pristine MgO(100), etch step CF3I(g) → CF3 (on 2 Mg and 1 O) + I (on 2 Mg), with the surface's Mg-O parted (CF3I breaking its C-I bond), periodic slab with a lateral area of 1.41 nm²; RPBE//r2SCAN+rVV10 (remark: not checked against measurements; a lower path may exist); activation barrier (from the adsorbed state): 2.27 eV; transition-state energy (relative to the separated reactants): 2.53 eV; reverse barrier: 3.11 eV; overall barrier (largest rise from any state to a later one): 2.53 eV
zinc-blende indium monophosphide (space group F$\bar{4}$3m), defect pair of indium-site tin and a missing phosphorus atom (Sn$_{In}$–v$_{P}$), charge 0, atom: P with 3 In at 2.56 to 2.57 Å and 1 Sn at 2.64 Å, 2.6 Å from the defect; r²SCAN (remark: the vacancy's electrons may be shared out unevenly); Bader charge of P (ground state): -0.84 e; change in the Bader charge of P (from the perfect crystal): -0.02 e
amorphous In-Ga oxide (In:Ga = 1:2), O atom (bonded to 2 In and 1 Ga; 3.45 Å from the defect) at an O vacancy with one H 2.3 Å away (charge -1; as H on metal; the missing O was bonded to 1 In and 3 Ga; the metals nearest to the vacant site are Ga at 1.6 Å, Ga at 1.7 Å, Ga at 2.3 Å, In at 2.7 Å and Ga at 3.3 Å); r²SCAN (remark: such values missed their lab check; a learned potential made the glass; metals trap two of the electrons, and in HSE06 such forms are almost never as stable as charge +1; the sign means little, as η is near 1); quadrupole coupling C_Q of ¹⁷O: -4.21 MHz; field-gradient asymmetry η: 0.97
a-InGaO (In:Ga = 2:1), In atom (with a share of the trapped electrons; neighbours O at 2.14, 2.29, 2.37 and 2.49 Å; H at 2.03 Å; nearest metal Ga at 2.77 Å; 1.65 Å from the defect) at an O vacancy holding one H (charge -1; as H on metal; the missing O was bonded to 1 In and 2 Ga; nearest metals In at 1.7 Å, Ga at 1.9 Å, Ga at 2.4 Å, In at 3.2 Å and Ga at 3.4 Å); r²SCAN (remark: a learned potential made the glass; it may ionize in a larger cell; metals trap two of the electrons, and in HSE06 such forms are almost never as stable as charge +1); gain of s electrons in the atom's sphere (relative to the same atom without the defect): 0.13
reaction Zr(CH3O)* + H* → Zr* + CH3OH* on Si-terminated ZrSi2(021) (axes c < a < b); optB88-vdW//rev-vdW-DF2 (remark: this method puts whole depositions too far uphill); reaction energy (each species adsorbed separately): 1.97 eV
SiH$_3$ on the Si-terminated (110) surface of Mo$_3$Si precovered with 5.9 I/nm², simulation cell of 1.35 nm² in the surface plane; rev-vdW-DF2 (remark: an adsorbed state may be short-lived); net Bader charge on the adsorbate: -0.24 e; work function change on adsorption: 0.18 eV; highest harmonic wavenumber of the adsorbate: 2204 cm-1
Si on Ga's site with added H near the interface of Si3N4 on the polar faces of GaN, Si$_3$N$_4$/GaN interface 1, gallium-polar (0001) orientation of the GaN, 0.8 Å into the GaN; HISS (remark: one site in one model; its depth differs with its charge; not checked against measurements); passivation reaction energy (negative if exothermic) exchanging atoms with H2 molecules (Fermi level at mid-gap of GaN): -0.91 eV
a-InGaZnO$_4$ (6.9 OH/nm²), surface Ga atom (bonded to 3 O, and to O of the adsorbate; 1.5 Å below the adsorbate-free surface's top heavy atom) beside the adsorbed product of the step O-Ta(NtBu)(NEt2)2* + H2O → O-Ta(NtBu)(NEt2)(OH)* + HNEt2 (earlier: Ta(NtBu)(NEt2)3 binds at O-H and loses NEt2 as HNEt2), surface concentration Γ = 0.86 nm⁻²; PBEsol ΔSCF on r2SCAN+rVV10 geometries (remark: its lab check passed, but had no case like this; one small patch, and a learned potential made the glass; the surface is metastable, as it has a lower form; the product may have lower forms); core-level Ga 2p3/2 binding-energy shift (relative to the substrate's own line): 0.52 eV
clean Si$_{0.5}$Ge$_{0.5}$(001)-(2×1) at the in-plane lattice constant of Si (−2.0% strain), reaction BH3(g) → BH2* + H* (dissociative adsorption; BH2 goes to the Ge atom and H to the Si atom) at the two atoms of one dimer (bare Si and bare Ge), 2.36 nm² slab cell; r2SCAN+rVV10 (remark: not checked against measurements; one random arrangement of the alloy; other bonds change too); reaction energy (from the separated reactants to the product): -1.86 eV
Cu (space group Fm-3m), adsorbed atomic P on the (100) surface, unreconstructed, with the step along [011], on the vicinal (9 -1 1) surface with terraces 11.4 Å wide, one P per 7.6 Å of step, with P at the step, bonded to 2 Cu of the step's edge and 2 Cu of the terrace; GGA-PBEsol (remark: not checked against measurements); energy relative to its best terrace site: 0.01 eV
antipolar orthorhombic (Pbca) ZrO$_2$ doped with 6.25 cat.% La, charge-compensated by oxygen vacancies on 1.56% of the O sites, ε$_{xx}$ = ε$_{yy}$ = -2% referred to the polar phase's (001) plane, this phase's own lowest-energy orientation, one SQS realization, Zr$_{30}$La$_2$O$_{63}$; r²SCAN (remark: not checked against measurements); shortest edge of the pseudocubic cell: 4.997 Å; middle edge of the pseudocubic cell: 5.211 Å; longest edge of the pseudocubic cell: 5.309 Å
reaction Ni(tmeda)Cl2* → Ni(CH3N(CH2)CH2CH2N(CH3)CH3)Cl2* + H* on Al-terminated NiAl(100), tmeda: tetramethylethylenediamine; harmonic transition-state theory on optB88-vdW//rev-vdW-DF2 (remark: the same calculation in rev-vdW-DF2 missed its lab check on barriers; the program warned about an electronic state; the barrier may be far too high, as the path may not begin at the reactant's lowest pose; it probably has a faster way to split); log10 of the forward rate constant in s⁻¹ (200 °C): -0.5; log10 of the forward rate constant in s⁻¹ (300 °C): 2.1; log10 of the forward rate constant in s⁻¹ (400 °C): 4.0; log10 of the backward rate constant in s⁻¹ (300 °C, per site at unit coverages): -6.7; log10 of the reaction probability per collision from the gas (300 °C): 0.0
I-adsorbed ZrN(100) (θ = 7.2 I/nm², initially adsorbate-free surface), reaction I(g) → I(surface), lateral cell area of 0.84 nm²; RPBE//r2SCAN+rVV10 (remark: not checked against measurements); mean reaction energy (from zero up to this coverage): -2.21 eV
gas-phase dissociative ionization e⁻ + Te(OH)(OtBu) → Te(OtBu)⁺ + OH + 2 e⁻; r2SCAN-D4//ωB97X-D3(BJ) (remark: not checked against measurements); thermochemical threshold energy at 0 K: 10.57 eV
α-quartz SiO$_2$(0001) with 9.7 geminal silanols per nm², band of the rock of CH3 bonded to Si (the 3rd highest in wavenumber of 3 such; one mode per cell) at the reacting site after the step O-H* + SiMe3(NMe2) → O-SiMe3* + HNMe2, lateral cell size 1.4 nm²; GGA-PBEsol (remark: not checked against measurements; the product may have lower forms; rough, from few k-points); infrared intensity (per cell, summed over both in-plane directions): 110 km/mol
beta-gallium sesquioxide, defect pair of oxygen-site carbon and gallium-site magnesium (C$_{O}$–Mg$_{Ga}$), charge +2, spin 1/2, on the O site with 3 Ga at a mean 1.91 Å and the Ga site with 6 O at a mean 2.00 Å, about C1 symmetry, nucleus: Mg with 5 O at 1.95 to 2.11 Å, part of the defect, 3.64 Å from the atom with the most spin; r2SCAN on HSE06 geometries (remark: the isotropic part lacks core polarization); isotropic ²⁵Mg hyperfine coupling a: -0.04 MHz; axial ²⁵Mg hyperfine coupling b (A∥ = a + 2b): -0.13 MHz